Calculated properties

We ran SevenNet-0 (machine-learned potential) on ZrHfScY₃O₁₀ (Cm) and found that its transverse elastic wave velocity in the polycrystal is 3.116 km s⁻¹ and its elastic-constant Debye temperature TD is 418.8 K. When Ti₄CN₃ (Pm3̄m) is calculated with PBEsol, the transverse elastic wave velocity in the polycrystal is 6.379 km s⁻¹ and the elastic-constant Debye temperature TD is 992.8 K. When NiFe₃Lu₂B₄C₂ (C222) is calculated with PET-OMat-S (machine-learned potential), the transverse elastic wave velocity in the polycrystal is 2.958 km s⁻¹ and the elastic-constant Debye temperature TD is 447.7 K. When the La-Th-Ir-Cd compound LaTh₂Ir₃Cd₃ (Amm2) is calculated with PET-OMat-S (machine-learned potential), the transverse elastic wave velocity in the polycrystal is 1.584 km s⁻¹ and the elastic-constant Debye temperature TD is 187.0 K. When RuOs₃GeSn₃ (P1) is calculated with MACE-MPA-0 (machine-learned potential), the transverse elastic wave velocity in the polycrystal is 2.350 km s⁻¹ and the elastic-constant Debye temperature TD is 305.7 K. When Si₃C (Imm2) is calculated with Tersoff (force field), the transverse elastic wave velocity in the polycrystal is 5.707 km s⁻¹ and the elastic-constant Debye temperature TD is 772.7 K. When YAlIn2 (P4/mmm) is calculated with PBE, the transverse elastic wave velocity in the polycrystal is 2.257 km s⁻¹ and the elastic-constant Debye temperature TD is 262.1 K. We ran PET-OMat-S (machine-learned potential) on Ca3Si5Ge (R3) and found that its transverse elastic wave velocity in the polycrystal is 3.575 km s⁻¹ and its elastic-constant Debye temperature TD is 422.6 K. We ran MACE-MPA-0 (machine-learned potential) on the scandium tantalum niobium oxide Sc₂TaNbO₈ (P2) and found that its transverse elastic wave velocity in the polycrystal is 3.399 km s⁻¹ and its elastic-constant Debye temperature TD is 494.9 K. When the Pt-Co-Ni compound Pt₂CoNi₅ (Immm) is calculated with EAM (force field), the transverse elastic wave velocity in the polycrystal is 2.247 km s⁻¹ and the elastic-constant Debye temperature TD is 332.9 K. When Al3GaN4 (P-43m) is calculated with PET-OMat-S (machine-learned potential), the transverse elastic wave velocity in the polycrystal is 5.516 km s⁻¹ and the elastic-constant Debye temperature TD is 820.3 K. When the Mg-Al-Sn compound Mg₆AlSn (P6̄m2) is calculated with PET-MAD-S 1.6 (machine-learned potential), the transverse elastic wave velocity in the polycrystal is 2.679 km s⁻¹ and the elastic-constant Debye temperature TD is 321.0 K. When the copper silver bromide Cu₃AgBr₄ (P4̄3m) is calculated with PBEsol (remark: doubtful), the transverse elastic wave velocity in the polycrystal is 1.247 km s⁻¹ and the elastic-constant Debye temperature TD is 147.3 K. We ran PBE on Al₅P₄As (R3m) and found that its transverse elastic wave velocity in the polycrystal is 4.193 km s⁻¹ and its elastic-constant Debye temperature TD is 500.0 K. We ran PET-MAD-S 1.6+D3(BJ) (machine-learned potential) on AlGa₃In₃YN₈ (Pm) and found that its transverse elastic wave velocity in the polycrystal is 3.291 km s⁻¹ and its elastic-constant Debye temperature TD is 461.4 K. We ran SevenNet-0 (machine-learned potential) on the magnesium zinc cadmium oxide MgZn₂Cd₃O₆ (Cm) and found that its transverse elastic wave velocity in the polycrystal is 2.244 km s⁻¹ and its elastic-constant Debye temperature TD is 309.0 K. We ran PBEsol on Mg₂Na₄Se₃S (Fmm2) and found that its transverse elastic wave velocity in the polycrystal is 2.065 km s⁻¹ and its elastic-constant Debye temperature TD is 229.4 K. When Al₆AsPN₄ (Cm) is calculated with MACE-MPA-0 (machine-learned potential), the transverse elastic wave velocity in the polycrystal is 4.226 km s⁻¹ and the elastic-constant Debye temperature TD is 590.8 K. When the aluminum indium phosphide AlIn₃P₄ (P4̄3m) is calculated with PBE, the transverse elastic wave velocity in the polycrystal is 2.899 km s⁻¹ and the elastic-constant Debye temperature TD is 329.7 K. We ran r2SCAN+rVV10 on the Lu-Sc-Au-Sn compound LuSc₃Au₄Sn₄ (P4̄3m) and found that its transverse elastic wave velocity in the polycrystal is 2.324 km s⁻¹ and its elastic-constant Debye temperature TD is 272.8 K. When Sr4H4BrCl3 (I4mm) is calculated with PBE, the transverse elastic wave velocity in the polycrystal is 2.384 km s⁻¹ and the elastic-constant Debye temperature TD is 287.9 K. When the Mg-Sc compound MgSc₇ (P6̄m2) is calculated with PET-MAD-S 1.6 (machine-learned potential), the transverse elastic wave velocity in the polycrystal is 3.216 km s⁻¹ and the elastic-constant Debye temperature TD is 363.9 K. When SnHfSiGeO₈ (I4̄m2) is calculated with PBEsol, the transverse elastic wave velocity in the polycrystal is 3.699 km s⁻¹ and the elastic-constant Debye temperature TD is 552.3 K. When Zn8Se2Te5S (Pm) is calculated with Stillinger-Weber (force field), the transverse elastic wave velocity in the polycrystal is 2.377 km s⁻¹ and the elastic-constant Debye temperature TD is 268.2 K.